compound  space group  case  functional  remark  directionally averaged hole effective mass (harmonic mean) [m_0]
Cu2AgTaSSe3  Cm  -  HSE06  -  0.663
ordered Hf₀.₅Zr₀.₅Se₂  #7  -  rev-vdW-DF2  -  0.281
SrSiAs2  I-42d  -  LDA  -  0.237
BiScSb₂Se₆  #8  two-dimensional (2D) nanosheet, 1 monolayer  r²SCAN+rVV10  -  0.992
SeS₇  #1  -  HSE03  doubtful  1.155
NiCs₂Br₅  #107  -  HLE16  doubtful  2.365
ordered Sn₀.₂₅Ge₀.₅Si₀.₂₅Se₂  #3  -  LAK  doubtful  0.586
Sn₂CdBeAs₄  #121  -  r2SCAN  doubtful: the gap is so narrow that the bands may be inverted  0.078
PtHgCl₆  #12  -  r²SCAN+D3(BJ)  -  1.791
rhombohedral perovskite lanthanum gallate  -  -  LDA  -  1.290
SrGeOSe₂  #19  -  BEEF-vdW  -  0.843
ScVO4  P2/c  -  r²SCAN+rVV10  -  1.421